Calculated properties

Task: estimate the transition-state theory on HSE06-D3(BJ)//r²SCAN+rVV10 result for the reaction O-H* + Ru(cymene)(chd) → O-Ru(chd)(cymene·H)* (Ru(cymene)(chd) = (1,3-cyclohexadiene)(p-cymene)ruthenium) on methylated amorphous SiO2 (a model of SiOCH), with 2.8 Si-CH3 and 1.4 OH per nm² (1.45 nm² cell, gas at 10 Pa) (remark: r2SCAN+rVV10 missed its lab check on sticking probabilities; a lower path may exist; one patch of a glass that a learned potential made; the product can fall back, so it assumes a further step that takes 1 s; the slab may have a lower form; with estimated vibrations).
Answer: log10 of the net turnover frequency in s⁻¹ at 150 °C, neglecting competing reactions -16.3, log10 of the net turnover frequency in s⁻¹ at 250 °C, neglecting competing reactions -16.3, log10 of the net turnover frequency in s⁻¹ at 350 °C, neglecting competing reactions -16.3 and log10 of the net turnover frequency in s⁻¹ at 450 °C, neglecting competing reactions -16.3